Calculated properties

Calculations on the reaction N2H4* → NH2NH* + H* on Ru(0001) precovered with 3.1 Me-amd per nm² (1.59 nm² cell, Me-amd: N,N'-dimethylacetamidinate) with rev-vdW-DF2 (remark: this method missed its lab check on clean surfaces' barriers; any barrier to entering the layer is left out) yield a transition-state energy referenced to the vapour-phase reactant of 0.08 eV.
Calculations on the elementary step MoO2Br2* → MoO2Br* + Br* on the Si termination of Mo3Si(110) at 5.9 nm⁻² I precoverage (surface cell area 1.35 nm²) with r2SCAN+rVV10//rev-vdW-DF2 (remark: the same calculation in rev-vdW-DF2 missed its lab check on clean surfaces' barriers; the barrier may be far too high, as the path may not begin at the reactant's lowest pose; the layer rearranges into a higher form than its reference, and a lower one may exist; only an estimate, as no saddle converged) yield a transition-state energy referenced to the vapour-phase reactant of -0.41 eV and a change in transition-state energy from the clean surface, with both energies relative to the gas of 2.64 eV.
With rev-vdW-DF2, we obtain for the reaction AlH3(N(CH3)3)* → AlH3* + N(CH3)3* on Al/Sc-terminated Al3Sc(111) precovered with 2.5 acac per nm² (2.03 nm² cell, acac: acetylacetonate) (remark: this method missed its lab check on clean surfaces' barriers; the barrier may be too high, as the path starts above the reactants' lowest state) a transition-state energy referenced to the vapour-phase reactant of 0.42 eV.
Calculations on Cl transfer from adsorbed TiCl4 to the surface, leaving adsorbed TiCl3, on Si-terminated C54-TiSi2(111) already bearing 8.8 CH3 per square nanometer (surface cell area 1.36 nm²) with RPBE//rev-vdW-DF2 (remark: the surface itself rearranges; may include a further rebuilding of the surface) yield a transition-state energy referenced to the vapour-phase reactant of 2.58 eV.
Calculations on Ir(CH2CHCH2)(CO)3* → Ir(CH2CHCH2)(CO)2* + CO* on NH-precovered Ir(211) (7.7 NH/nm²) (surface cell area 1.82 nm²) with optB88-vdW//rev-vdW-DF2 (remark: the same calculation in rev-vdW-DF2 missed its lab check on clean surfaces' barriers) yield a transition-state energy referenced to the vapour-phase reactant of -2.95 eV.
Calculations on MoOF4* dissociation to MoF4* + O* on C2H5/Mo(110) with 3.6 C2H5 species/nm² (surface cell area 1.12 nm²) with RPBE//rev-vdW-DF2 yield a transition-state energy referenced to the vapour-phase reactant of -1.28 eV and a change in transition-state energy from the clean surface, with both energies relative to the gas of 0.63 eV.
With r2SCAN+rVV10//rev-vdW-DF2, we obtain for the surface step SiH3N(CH3)2(ads) → N(CH3)2(ads) + SiH3(ads) on Ni/Si-terminated NiSi(111) with a preadsorbed PF3 coverage of 2.6 nm⁻² (surface cell area 1.16 nm²) (remark: the same calculation in rev-vdW-DF2 missed its lab check on clean surfaces' barriers; the saddle has no imaginary mode on a rigid slab; the layer rearranges into a higher form than its reference, and a lower one may exist) a transition-state energy referenced to the vapour-phase reactant of -1.15 eV.
With RPBE//rev-vdW-DF2, we obtain for the reaction Ni(iPr-amd)2* → Ni(CH3CH(CH3)NC(CH3)NC(CH3)CH3)(iPr-amd)* + H* on Al/Ni-terminated NiAl(110) precovered with 7.3 CH3 per nm² (1.64 nm² cell, iPr-amd: N,N'-diisopropylacetamidinate) a transition-state energy referenced to the vapour-phase reactant of 2.64 eV.
With r2SCAN+rVV10//rev-vdW-DF2, we obtain for the elementary step TaF5* → TaF4* + F* on the Al termination of Al3Ta(110) at 17.2 nm⁻² H precoverage (surface cell area 1.4 nm²) (remark: the same calculation in rev-vdW-DF2 missed its lab check on clean surfaces' barriers; the surface itself rearranges; the search may have missed a lower arrangement of the layer; may include a further rebuilding of the surface; any barrier to entering the layer is left out) a transition-state energy referenced to the vapour-phase reactant of -0.97 eV.
Calculations on the elementary step Nb(CH3)3Cl2* → Nb(CH3)3Cl* + Cl* on the Si termination of NbSi2(10-12) at 9.8 nm⁻² H precoverage (surface cell area 1.53 nm²) with rev-vdW-DF2 (remark: this method missed its lab check on clean surfaces' barriers; the saddle has no imaginary mode on a rigid slab; the surface itself rearranges; the layer rearranges into a higher form than its reference, and a lower one may exist) yield a transition-state energy referenced to the vapour-phase reactant of -0.58 eV and a change in transition-state energy from the clean surface, with both energies relative to the gas of 0.88 eV.
With r2SCAN+rVV10//rev-vdW-DF2, we obtain for the surface step Al(CH3)3(ads) → Al(CH3)2(ads) + CH3(ads) on Al/Rh-terminated RhAl(110) with a preadsorbed F coverage of 11.9 nm⁻² (surface cell area 1.01 nm²) (remark: the same calculation in rev-vdW-DF2 missed its lab check on clean surfaces' barriers; the layer has a lower arrangement that the search missed; the saddle has no imaginary mode on a rigid slab; the surface itself rearranges; counts from the reactant's rearranged layer; may include a further rebuilding of the surface) a transition-state energy referenced to the vapour-phase reactant of -2.23 eV.
Calculations on the reaction SiH3N(CH3)2* → N(CH3)2* + SiH3* on Si-terminated tetragonal WSi2(112) precovered with 6.4 Br per nm² (1.24 nm² cell) with r2SCAN+rVV10//rev-vdW-DF2 (remark: the same calculation in rev-vdW-DF2 missed its lab check on clean surfaces' barriers; the layer has a lower arrangement that the search missed; the surface itself rearranges) yield a transition-state energy referenced to the vapour-phase reactant of 1.31 eV.